DFT results

Ba$_2$GeSiN$_4$ (I-4) was studied in MACE-MPA-0+D3(BJ) (machine-learned potential), where its lowest ω$_{opt}$(Γ) (< 0 if imaginary) equals 95.38 cm⁻¹. Within DFT (PBEsol), Hg$_2$Mg$_2$S$_3$Se (Pmm2) (remark: doubtful) is found to have a total (electronic + ionic) dielectric constant of 12.7. Within r2SCAN meta-GGA, Ti$_3$Co$_2$Ir$_3$ (P-62m) is found to have a mass density of 12.73 g/cm3, a ⟨d$_{NN}$⟩ of 2.507 Å, a length of lattice vector a of 6.590 Å, a c-axis length of 2.907 Å and an average distance from the Ir site to its 12 nearest neighbors of 2.742 Å. Within DFT (PBEsol), PbHg$_2$MgTeS$_3$ (P1) (remark: doubtful) is found to have a hole effective mass (harmonic mean over directions) of 0.890 m_e. Within AM05, MgLa$_4$Ga (P4/mmm) (remark: doubtful) is found to have a D(E) averaged from about 0.2 eV below to about 0.2 eV above E$_F$ of 1.324 states/eV per atom. YScAl2N4 (C2/m) was studied in r2SCAN meta-GGA, where its lowest ω$_{opt}$(Γ) (< 0 if imaginary) equals 183.8 cm⁻¹, its average electronic part of the relative permittivity equals 7.150 and its mean long-wavelength refractive index equals 2.674. Within DFT-LDA, L21 NbRu$_2$Al (+1.6% uniaxial strain along [001]) is found to have a computed E$_{gap}$ of 0.00 eV. MgCN$_2$ (R-3m) was studied in PET-OMAD-S (machine-learned potential), where its lowest ω$_{opt}$(Γ) (< 0 if imaginary) equals 240.1 cm⁻¹.